formula & symmetry & case & method & remark & RPBE energy of H2 fragments coadsorbed on neighboring sites [eV] \\
\hline
Pd2IrSbTe2 & Pnma & (001) surface & RPBE & on the first side of (001), next to Ir and Pd & -0.03 \\
Ga4Co3 & #119 & (001) surface & RPBE & on the first side of (001), next to Co & -0.07 \\